{"compound": "ScHf(101̄3) surface", "space_group": "No. 187", "method": "PBEsol", "surface energy γ [J m-2]": 1.73}
{"compound": "TmYPd(112) surface", "space_group": "No. 62", "method": "r2SCAN", "surface energy γ [J m-2]": 1.16}
{"compound": "Rh₂FeSn(100) surface", "space_group": "No. 139", "method": "r2SCAN", "surface energy γ [J m-2]": 1.84}
{"compound": "Sc₂SbP(101̄4) surface", "space_group": "No. 166", "method": "r2SCAN", "surface energy γ [J m-2]": 0.66}